When BaTiN₂ (space group P4/nmm, tetragonal) is calculated with WC, the formation enthalpy is -1.38 eV atom⁻¹.
When Cd₄SSeTe₂ (space group P4̄2m, tetragonal) is calculated with PET-MAD-S 1.6 (machine-learned potential), the formation enthalpy is -0.66 eV atom⁻¹.
When SnGeTe4 (space group P-42c) is calculated with PBEsol, the formation enthalpy is 0.00 eV atom⁻¹.
We ran rMS-RPBEl on Cd₂Hg₂ZnSe₅ (space group R3m, rhombohedral) (remark: doubtful: it includes the strain energy of another functional's geometry) and found that its formation enthalpy is -0.39 eV atom⁻¹.
When TiNbZn (space group Imm2, orthorhombic) is calculated with HSE06 (remark: doubtful: it includes the strain energy of another functional's geometry), the formation enthalpy is -0.06 eV atom⁻¹.
We ran HSE06 on BaCu (space group R3̄m, rhombohedral) (remark: doubtful: it includes the strain energy of another functional's geometry) and found that its formation enthalpy is -0.07 eV atom⁻¹.
When SrAgLaIn (space group P4mm, tetragonal) is calculated with HSE06, the formation enthalpy is -0.40 eV atom⁻¹.
When Sn₂Si₃C₄Ge (space group P3m1, trigonal) is calculated with LAK (remark: doubtful: it includes the strain energy of another functional's geometry), the formation enthalpy is 0.52 eV atom⁻¹.